First-principles data

- Cu₃TmS₃ (R3̄): DFT-r2SCAN volume 17 Å³/atom
- Fe₈MnNb₃ (R3m): DFT-r2SCAN field gradient Vzz (Mn) 0.23 ×10²¹ V/m², field gradient's asymmetry (Mn) 0.00, quadrupole coupling size (Mn) 1.83 MHz, highest NQR line (Mn) 0.550 MHz
- AuFrH₃ (I4/mmm): DFT-r2SCAN shear modulus 7.1 GPa, Young's modulus 18.1 GPa, Poisson ratio 0.28, density 7.07 g/cm³, hydrostatic bulk modulus 13.7 GPa, universal anisotropy index 0.10
- C₁₁H₁₃N₂O₂PS (P1̄): DFT-HSE06 calculated band gap 4.0 eV
- C6H6CrN4S2 (P212121): r²SCAN+rVV10 shifted to the HSE06 gap onset of direct absorption at 1 per μm 3.52 eV, calculated onset above band gap 0.46 eV, onset of direct absorption at 10 per μm 3.57 eV, direct absorption at 589 nm 0.00 per μm, efficiency of an ideal solar cell 0.5 μm thick by direct absorption 1.3 %
- Sn₂Ba₈Sb (C2/m): DFT-r2SCAN elastic constant (C46) -0.3 GPa
- SnVTi₆ (Amm2): DFT-r2SCAN site moments (V) -2.30 μB, site moments (Sn) -0.04 μB
- IrTi₄C₂ (Cmcm): DFT-r2SCAN mean Bader basin volume (Ti) 9.5 Å³, mean Bader basin volume (Ir) 25.4 Å³, mean Bader basin volume (C) 13.6 Å³
- Ta₂NpN₅ (Cmcm): DFT-r2SCAN hole mass (along a) 0.75 m_e, hole mass (along c) 2.1 m_e, hole mass (along b) 8.9 m_e
- SnFe₃Ge (R3̄m): DFT-r2SCAN electrons per atom (filled shells, Ge 4s) 1.6, band centre from the Fermi level (filled shells, Ge 4s) -9.24 eV, electrons per atom (filled shells, Ge 4p) 3.1, band centre from the Fermi level (filled shells, Ge 4p) -3.87 eV
- LiSrMgSn2 (I-4m2): DFT-r2SCAN states at the Fermi level 0.24 per eV per atom
- Li4Mo5O17 (P-1): DFT-r2SCAN nearest neighbours (Mo–O) 1.70 Å, nearest neighbours (Li–O) 1.95 Å
- C₁₆H₁₀AuN₆NaS₆ (P2₁/c): r²SCAN+rVV10 field gradient Vzz (Na) -0.70 ×10²¹ V/m², field gradient's asymmetry (Na) 0.51, quadrupole coupling size (Na) 1.77 MHz, highest NQR line (Na) 0.922 MHz
- NpRb₂O₂F₄ (C2/m): r²SCAN+U mean Bader charge (Rb) 0.92 e, mean Bader charge (Np) 2.99 e, mean Bader charge (O) -0.92 e, mean Bader charge (F) -0.75 e
- MgFeIrO6 (P-31c): r²SCAN+U mean Bader charge (Mg) 1.76 e, mean Bader charge (Fe) 1.99 e, mean Bader charge (Ir) 2.40 e, mean Bader charge (O) -1.02 e
- RhInSr₂O₅ (Cmc2₁): DFT-r2SCAN gap slope with pressure -4.9 meV/GPa, calculated gap slope with log volume 0.40 eV, hydrostatic bulk modulus 82.6 GPa